Computed values

1. Σ9 (111)/(-1-15)[1-10] asymmetric tilt grain boundary in rock-salt TiN: DFT (r2SCAN) (remark: a lower structure may exist) shortest N-N distance 2.45 Å, shortest N-Ti distance 1.90 Å, shortest Ti-Ti distance 2.73 Å